r2SCAN gives NbW2AgAl5 (C2) a shortest distance from Ag to its first shell of neighbours of 2.475 Å and a longest distance from Ag to its first shell of neighbours of 3.018 Å.

HSE06 gives SrLaAgSe3 (C2/m) a shortest distance from Ag to its first shell of neighbours of 2.690 Å and a longest distance from Ag to its first shell of neighbours of 2.776 Å.

r2SCAN gives MnAu6Ag2 (C2/m) a shortest distance from Ag to its first shell of neighbours of 2.878 Å and a longest distance from Ag to its first shell of neighbours of 2.953 Å.

r2SCAN predicts that Ni2AgS4 (P2/m) has a shortest distance from Ag to its first shell of neighbours of 2.469 Å and a longest distance from Ag to its first shell of neighbours of 2.556 Å.